PBEsol ΔSCF on HSE06 geometries run on Si(111)–SiO2 interface, O atom (bonded to 2 Si at 1.62 to 1.66 Å with an angle of 135°; 3.5 Å from the defect's centre; 0.5 Å into the amorphous SiO2 from the interface) at a Si dangling bond (backed by three Si, a centre of the Pb family) (charge -1; 0.7 Å into the Si from the interface) in a stack (remark: atoms' shifts narrowly missed their lab check; one small model of the interface) finished: O 1s chemical shift relative to the same atom in the absence of the defect = -0.42 eV, initial-state contribution to the O 1s core-level shift relative to the same atom without the defect = -0.39 eV, final-state component of the O 1s CLS vs. the same atom in the defect-free cell = -0.03 eV